Calculated properties

At the HSE06 level, triclinic C20H28Cd3N2O20 (P-1, triclinic) shows a calculated VBM–CBM gap of 4.09 eV.
According to HSE06, rhombohedral Eu2I2Te (R-3m, rhombohedral) has a calculated VBM–CBM gap of 1.97 eV.
At the HSE06 level, orthorhombic CaO2 (calcium oxide) (Pna21, orthorhombic) shows a calculated VBM–CBM gap of 5.83 eV.
According to r²SCAN, cubic Ti-Ta-Cr-Co compound TiTaCrCo (F-43m, cubic) has a calculated VBM–CBM gap of 0.00 eV.